DFT results

hexagonal TiMoS4 [P-6m2], 0.5 GPa by PBE+D3(BJ) → average volume per atom 18 Å3/atom
Al3B3N4P2 [Amm2] by PET-OMat-S+D3(BJ) (machine-learned potential) → average volume per atom 13 Å3/atom
monoclinic FeCo2NiB2 [Cm] by r2SCAN → magnetic moment 0.9 μB per atom
monoclinic Sr2SeSO2 [Cc], under biaxial strain of +3% in the (001) plane, other dimensions fixed by PBE+D4 → computed minimum direct energy gap 1.183 eV
trigonal ZrTe2 (zirconium ditelluride) [P-3m1], 6 GPa by PBE+D3(BJ) → lowest zone-center optical phonon frequency (negative if imaginary) 110.0 cm-1
Pb2BiNbO6 [Amm2], -2% biaxial strain in the (010) plane by r2SCAN → average volume per atom 17 Å3/atom
orthorhombic NbPtS2Se2 [Imm2] by HSE06 → computed bandgap energy 0.0 eV
tetragonal Mg4PbP2Sb2 [P4/mmm] by MACE-MPA-0 (machine-learned potential) → average volume per atom 27 Å3/atom
K2NiF4-type potassium tetrafluoromanganate(II), ε_biax = +1% in the (001) plane by PBEsol → average volume per atom 16 Å3/atom
trigonal WSi3C4 [P3m1] by PBE → theoretical density 5.879 g/cm^3, average distance from each atom to its closest neighbor 1.915 Å, a-axis length 3.107 Å, unit-cell edge length c 10.68 Å, average W-site bond length (4 nearest neighbors) 2.054 Å
zinc-blende GaSb [F-43m], +2% biaxial strain in the (001) plane by PBE → strain energy per atom 5.161 meV/atom, average in-plane normal stress (+ tensile, − compressive) 1.417 GPa
orthorhombic Sn2SiGeO8 [Cmmm], 4 GPa by r2SCAN → computed bandgap energy 2.4 eV
orthorhombic CoZrN2Cl [F222], ε_biax = +2.4% in the (001) plane by PBEsol → a-axis length 5.161 Å, unit-cell edge length b 5.372 Å, unit-cell edge length c 10.82 Å, theoretical density 4.731 g/cm^3, average distance from each atom to its closest neighbor 1.997 Å, smallest first-neighbour distance of cobalt 1.774 Å
PtNiGeSi [Pmn21], +0.75% biaxial strain in the (100) plane by PBEsol → maximum first-shell Ni–neighbour separation r_max 2.934 Å, relative change in the (100) interplanar spacing -0.865 %
orthorhombic ZrNBr (zirconium nitride bromide) [Pmmn] by r2SCAN+D3(BJ) (remark: doubtful) → hole eff. mass (directional harmonic avg.) 0.752 m0
trigonal ZrS2 (zirconium(IV) sulfide) [P-3m1] by GW (G₀W₀@PBEsol) → computed bandgap energy 1.5 eV; vs lab value: band gap 1.82 eV
hexagonal ordered InSe0.5S0.5 [P-6m2] by LDA → computed minimum direct energy gap 0.456 eV
orthorhombic ordered Si0.5Ge0.5 [Imm2], ε_biax = -0.5% in the (010) plane by GFN1-xTB (tight binding) (remark: doubtful: the gap is so narrow that the bands may be inverted) → hole eff. mass (directional harmonic avg.) 0.191 m0
B2 W0.5Mo0.5 [Pm-3m] by PBEsol → average volume per atom 16 Å3/atom
rhombohedral MnFe2PtNi12 [R-3m] by PET-OMat-S (machine-learned potential) → modulus of rigidity (Hill average) 90.98 GPa, Hill Young's modulus E_H 234.1 GPa, elastic stiffness constant C11 332.8 GPa, elastic stiffness constant C12 122.2 GPa, elastic stiffness constant C13 96.79 GPa, elastic stiffness constant C33 347.6 GPa
InAlO3 [R3m] by GW (G₀W₀@PBE) → computed bandgap energy 4.0 eV
orthorhombic Zn2CdTe3 [Cmc21] by MACE-MPA-0 (machine-learned potential) → average volume per atom 32 Å3/atom
tetragonal GeO2 (germania) [I-4m2] by PBE → theoretical density 3.295 g/cm^3, a-axis length 9.085 Å, unit-cell edge length c 5.111 Å; vs lab value: GeO2 (phase not stated): density 4.28 g/cm³
tetragonal RhCoAl2 [P4/mmm], +1.5% [100] uniaxial strain by PBE → computed bandgap energy 0.0 eV